Calculations on Ca3AlGa2Si2NbO14 in C2 (+1% uniaxial strain along [100]) with r2SCAN meta-GGA yield an E_strain of 0.446 meV atom⁻¹ and a uniaxial tensile stress (negative in compression) of 1.182 GPa.
Calculations on AgPd in P3m1 with DFT-LDA yield a calculated band-gap energy of 0.00 eV.
Calculations on Ga2PSb in R3m with MS0 yield a volume of 24.4 Å3/atom.
Calculations on Ba2Se3 in I41md with r2SCAN meta-GGA yield a ΔE_f of -1.88 eV atom⁻¹.
Calculations on TiRu3RhAl3 in Amm2 with HSE06 hybrid DFT (remark: doubtful: it includes the strain energy of another functional's geometry) yield a ΔE_f of -1.06 eV atom⁻¹.
With GGA-PBEsol, we obtain for Hf2NbRu2Cu in P4mm a crystallographic density D_x of 12.36 g/cm^3, a mean nearest-neighbor separation of 2.738 Å, a unit-cell parameter a of 3.182 Å, a lattice parameter c of 9.496 Å and an average Hf-site bond length (first coordination sphere) of 2.883 Å.
With PET-OMAD-S (machine-learned potential), we obtain for ZrSi2Ge in I4/mmm (remark: without LO-TO splitting) a highest optical phonon frequency at Γ of 269 1/cm.
With r2SCAN meta-GGA, we obtain for W2Ag in Fmmm a volume of 16.4 Å3/atom.